compound & symmetry & case & theory & remark & result \\
\hline
otherwise H-passivated Si(001)-(2×1) surface & - & band of the umbrella of GeH3 bonded to Ge (one mode per cell) at the reacting site after the step GeH4(g) → GeH3* + H* (at the two atoms of one dimer (bare Ge and bare Ge)), simulation cell of 2.4 nm² & DFT-PBEsol & not checked against measurements; the product may have lower forms; rough, from few k-points & infrared intensity (per cell, summed over both in-plane directions) 170 km/mol \\
α-quartz SiO2 & - & interstitial H atom complexed with an interstitial H atom (H_i–H_i), charge -1, spin 1/2, about C2 symmetry, nucleus: O with 2 Si at 1.60 to 1.61 Å, 2.4 Å from the atom with the most spin, mean of 2 alike & DFT-HSE06 & this charge is never the stable one & principal ¹⁷O hyperfine value (smallest in size) -9.02 MHz; principal ¹⁷O hyperfine value (middle in size) -9.06 MHz; principal ¹⁷O hyperfine value (largest in size) -13.4 MHz; core-polarization part of the isotropic ¹⁷O hyperfine coupling 0.77 MHz \\
3C-SiC & F-43m, No. 216 & Zn-for-C substitution (Zn_C), q = +4, Zn relaxed off-site to a vacancy–interstitial-like geometry, no electron–phonon scattering, defect density 1e20 cm⁻³ & r2SCAN + T-matrix and Boltzmann transport & this method missed its lab check on dopants that give free carriers; the defect's scattering is probably a little low; may not be converged in the phonon mesh & lattice thermal conductivity at 200 K 230 W/(m K); lattice thermal conductivity at 400 K 141 W/(m K); lattice thermal conductivity at 600 K 105 W/(m K) \\
S-atom loss on electron ionization of gaseous MoSF4 (products: MoF4⁺ + S + 2 e⁻) & - & - & B2GP-PLYP-D3(BJ)//ωB97X-D3(BJ) & not checked against measurements & thermochemical threshold energy at 0 K 13.57 eV \\
polar orthorhombic ZrO2 (space group 29) with a cation-site Te fraction of 3.12% & - & no applied stress, one quasirandom Zr31TeO64 supercell, lowest-energy route found for polarity inversion of 32 f.u., path unconstrained & DFT-PBEsol & not checked against measurements & switching barrier 44.0 meV per formula unit \\
vacancy-compensated Sr-doped Pca2₁ ZrO2, Sr on 3.12% of cation sites and vacancies on 1.56% of O sites & - & (111)-oriented film at -3% biaxial strain, single Zr31SrO63 special quasirandom structure & r2SCAN+rVV10 & - & mean Bader charge of Sr 1.58 e; mean Bader charge of Zr 2.68 e; mean Bader charge of O -1.34 e \\
dissociation of adsorbed CH3CH(CH3)NC(CH3)N into adsorbed CH3C(CH3)NC(CH3)N and H on Cu(111) & - & - & rev-vdW-DF2 & - & C-H distance in the transition state (breaking bond) 1.68 Å; magnitude of the transition state's imaginary frequency (rigid slab) 770 cm-1; net Bader charge on the adsorbate in the transition state -0.75 e; zero-point correction to the forward barrier -0.21 eV \\
In-substituted GaN in the layered hexagonal phase, kept flat, with In at 33.3% cation-site occupancy & - & in-plane lattice fixed to that of wurtzite (0001) at -2% biaxial strain, one Ga32In16N48 special quasirandom structure & DFT-r2SCAN & not checked against measurements & lattice constant a 3.238 Å; lattice constant c 5.872 Å \\